LAK on r2SCAN geometries gives a Zn atom (bonded to 4 O; to 3 O without the defect; 2.69 Å from the defect) at interstitial H (charge +1; as a hydroxyl; nearest metals Ga at 2.5 Å, Zn at 2.5 Å, Zn at 2.7 Å, Ga at 2.7 Å and Ga at 2.8 Å) in InGaZnO4 (amorphous) (remark: such values missed their lab check; a learned potential made the glass; includes a lasting rearrangement of the glass) a quadrupole coupling C_Q of ⁶⁷Zn of 42.8 MHz.